Computed values

## InBNSb in R3m
revPBE+D3 results
density of states within about 0.2 eV of the Fermi level: 0.134 states/eV per atom

## Hf2ZrTiN4 in P2/m, +1% biaxial strain in the (100) plane
SCAN results
density of states within about 0.2 eV of the Fermi level: 0.346 states/eV per atom

## hexagonal ferrous telluride in No. 194, uniaxially strained by +1% along [0001], zero transverse strain
DFT-PBEsol results
density of states within about 0.2 eV of the Fermi level: 0.864 states/eV per atom
mean Fermi velocity: 3.342 10⁵ m/s
spin polarisation near the Fermi level: -12.84 %
largest spin moment on one atom: 1.542 μB
energy relative to the unstrained cell: 1.057 meV/atom
uniaxial stress, positive in tension: 2.050 GPa
measured: unstrained FeTe (P4/nmm): ordered moment = 2 μB (for Fe, approximate value, slight excess Fe, neutron diffraction)

## CrNiSe2 in P-3m1, +1.6% uniaxial strain along [1-100]
DFT-PBE results
density of states within about 0.2 eV of the Fermi level: 0.611 states/eV per atom
spin polarisation near the Fermi level: 53.93 %
largest spin moment on one atom: 2.776 μB

## bcc elemental tantalum
DFT-PBEsol results
density of states within about 0.2 eV of the Fermi level: 1.305 states/eV per atom
mean Fermi velocity: 6.148 10⁵ m/s

## Cs2HgInBr6 (cesium mercury indium bromide) in No. 123
PBE+D3(BJ) results
remark: doubtful
density of states within about 0.2 eV of the Fermi level: 0.107 states/eV per atom

## ZrNbTi2Si4 (zirconium niobium titanium silicide) in No. 25
DFT-r2SCAN results
density of states within about 0.2 eV of the Fermi level: 0.519 states/eV per atom

## Hg2SeTe in No. 166, in the unit cell of Cd2SeTe
DFT-PBEsol results
density of states within about 0.2 eV of the Fermi level: 0.555 states/eV per atom
mean Fermi velocity: 6.745 10⁵ m/s

## Ag6SnGe in Pmm2
revPBE results
density of states within about 0.2 eV of the Fermi level: 0.278 states/eV per atom

## Ni in Fm-3m
DFT-PBE results
density of states within about 0.2 eV of the Fermi level: 1.673 states/eV per atom
mean Fermi velocity: 2.845 10⁵ m/s
spin polarisation near the Fermi level: -79.26 %
shear modulus (Hill average): 96.93 GPa
Young's modulus (Hill average): 250.1 GPa
elastic constant C11: 280.3 GPa
measured: shear modulus = 77 GPa (approximate), Young's modulus = 207 GPa (fcc, average), C11 = 247 GPa (cubic, single crystal, 298 K)

## CaCu5-type lanthanum pentanickel, biaxial ε∥ = +0.5%, (0001) plane
DFT-PBEsol results
density of states within about 0.2 eV of the Fermi level: 1.028 states/eV per atom
spin polarisation near the Fermi level: -24.30 %
largest spin moment on one atom: 0.301 μB
energy relative to the unstrained cell: 0.573 meV/atom
mean in-plane stress, positive in tension: 1.317 GPa

## gamma-TiCu in No. 129
DFT (LDA) results
density of states within about 0.2 eV of the Fermi level: 0.586 states/eV per atom
mean Fermi velocity: 4.058 10⁵ m/s

## TiOsP (titanium osmium phosphide) in No. 189, biaxial ε∥ = -3%, (10-10) plane
DFT-r2SCAN results
remark: doubtful: the average over energy may be far from the value at the Fermi level itself, and can even change the other way
density of states within about 0.2 eV of the Fermi level: 0.657 states/eV per atom

## ScMg3 intermetallic in No. 221
DFT-PBE results
density of states within about 0.2 eV of the Fermi level: 0.915 states/eV per atom
mean Fermi velocity: 4.306 10⁵ m/s

## VNbN2 in P-6m2
DFT-PBEsol results
remark: doubtful
density of states within about 0.2 eV of the Fermi level: 0.151 states/eV per atom

## Ca2TiRuO6 (calcium titanium ruthenium oxide) in No. 123
DFT-PBE results
density of states within about 0.2 eV of the Fermi level: 0.336 states/eV per atom